- amorphous CaMgSi2O6, reaction Ca-O + H2O → Ca-OH + H-O of one molecule with one Ca-O bond, at one 2.45 Å bond picked for a low transition state and for a low product, with the attacked Ca bonded to 5 O, and the leaving O to 1 Si, 1 Mg and 1 Ca at angles of 98° and 137° to the bond, before the molecule comes: r²SCAN+rVV10 (remark: a learned potential made the glass) Bader charge on the attacked Ca atom 1.66 e, Bader charge q(O) of the leaving atom -1.62 e